{"formula": "KBOS", "sg": "C2", "xc": "DFT (PBE)", "total magnetic moment per atom [μ_B/atom]": 0.00}
{"formula": "CsGaO6Pb2", "sg": "C2/m", "xc": "r2SCAN+rVV10", "density [g/cm³]": 6.19, "E_hull (compound itself excluded from the hull) [meV per atom]": 53, "cohesive energy Ec [eV per atom]": 4.11}
{"formula": "BPV2", "sg": "P63/mmc", "xc": "DFT (r2SCAN)", "volume [Å³ per atom]": 11.5}
{"formula": "O5PbSn2", "sg": "C2/m", "xc": "DFT (r2SCAN)", "density [g/cm³]": 8.01, "cohesive energy Ec [eV per atom]": 4.63}